Simulation summary

[r2SCAN meta-GGA] X2-Y2SiO5 (C2/c), neutral O vacancy, site 8f at 0.2 0.15 0.68, O-rich: ΔEf = 6.2 eV